Simulation summary

OH-covered m-HfO2(-111) (terminal hydroxyls: 2.3 nm⁻², bridging hydroxyls: 2.3 nm⁻²), reaction Hf(NEtMe)4 → Hf(NEtMe)3* + NEtMe* (with further changes of bonds; Hf(NEtMe)4 = tetrakis(ethylmethylamido)hafnium), in-plane cell area 1.31 nm² by r2SCAN+rVV10 (remark: crowded by its periodic images) → transition-state Bader charge of the reacting O atom -1.32 e, transition-state Bader charge of the reacting N atom -1.24 e
rutile SnO2(110) bearing 4.7 on-top (terminal) OH and 4.7 bridging OH per square nanometre, reaction O-[C3H9Si]* + MoO2Cl2 → O-MoO2Cl* + [C3H9Si]Cl at a full inhibitor layer of (dimethylamino)trimethylsilane (bound by SiMe3(NMe2) + H* → SiC3H9* + C2H7N; 2.3 per nm²), in-plane cell area 1.29 nm² by r2SCAN+rVV10 (remark: an unconfirmed saddle; sensitive to the slab's thickness) → transition-state Bader charge of the reacting O atom -1.30 e, transition-state Bader charge of the reacting Si atom 2.87 e, transition-state Bader charge of the reacting Mo atom 2.63 e, transition-state Bader charge of the reacting Cl atom -0.65 e
amorphous SiO2 with 4.1 OH/nm², reaction O-H* + Hf(NMe2)4 → O-Hf(NMe2)3* + HNMe2 (Hf(NMe2)4 = tetrakis(dimethylamido)hafnium) at a full inhibitor layer of octylphosphonic acid (bound by OctPO3H2 + OH* → PC8H18O3* + H2O; 4.1 per nm²), less one molecule per cell,, in-plane cell area 1.45 nm² by r2SCAN+rVV10 (remark: an unconfirmed saddle; one patch of a glass that a learned potential made; the reference layer relaxed to a lower form; the slab has a lower form) → transition-state Bader charge of the reacting O atom -1.55 e, transition-state Bader charge of the reacting H atom 0.59 e, transition-state Bader charge of the reacting Hf atom 2.46 e, transition-state Bader charge of the reacting N atom -1.23 e
TiN(111) with θ(O) = 1 at the next N sites and θ(H) = 1/3 on top of the O, reaction C5H13O3Si* + H2 → C5H14O3Si + H* at a full inhibitor layer of trimethoxy(propyl)silane (bound by Si(nPr)(OMe)3 + H* → SiC5H13O2* + CH4O; 1.8 per nm²), in-plane cell area 1.62 nm² by r2SCAN+rVV10 → transition-state Bader charge of the reacting O atom -1.49 e
model native oxide of W: a-WO3, 4.1 OH nm⁻², reaction Ru(chd)(CO)3 → C9H7O3Ru* + H* (by C-H scission; Ru(chd)(CO)3 = tricarbonyl(1,3-cyclohexadiene)ruthenium), in-plane cell area 1.46 nm² by r2SCAN+rVV10 (remark: an unconfirmed saddle; one patch of a glass that a learned potential made) → transition-state Bader charge of the reacting O atom -1.17 e, transition-state Bader charge of the reacting W atom 2.84 e, transition-state Bader charge of the reacting C atom -0.59 e, transition-state Bader charge of the reacting H atom 0.42 e
(0001) facet of wurtzite-type ZnO bearing 5.6 bridging hydroxyl (OH) groups per square nanometer, reaction O-H* + Hf(NMe2)4 → O-Hf(NMe2)3* + HNMe2 (Hf(NMe2)4 = tetrakis(dimethylamido)hafnium) at a full inhibitor layer of (dimethylamino)trimethylsilane (bound by SiMe3(NMe2) + H* → SiC3H9* + C2H7N; 2.8 per nm²), in-plane cell area 1.44 nm² by r2SCAN+rVV10 (remark: the polar slab has an unscreened field) → transition-state Bader charge of the reacting O atom -1.30 e, transition-state Bader charge of the reacting H atom 0.51 e, transition-state Bader charge of the reacting Hf atom 2.48 e, transition-state Bader charge of the reacting N atom -1.24 e
Mo(110) (clean surface), reaction [C4H11O3Si]H* + MoCl5 → [C4H11O3Si]MoCl4* + HCl at a full inhibitor layer of butyltrihydroxysilane (bound by Si(nBu)(OH)3 → SiC4H11O3* + ½ H2; 5.2 per nm²), in-plane cell area 1.54 nm² by r2SCAN+rVV10 (remark: an unconfirmed saddle; the reference layer relaxed to a lower form) → transition-state Bader charge of the reacting O atom -1.42 e, transition-state Bader charge of the reacting H atom 0.38 e, transition-state Bader charge of the reacting Mo atom 1.98 e, transition-state Bader charge of the reacting Cl atom -0.40 e
Ru(0001) (clean surface), reaction C3H7O* + H2 → iPrOH + H* at a full inhibitor layer of isopropanol (bound by iPrOH → C3H7O* + ½ H2; 3.8 per nm²), in-plane cell area 1.57 nm² by r2SCAN+rVV10 → transition-state Bader charge of the reacting O atom -1.10 e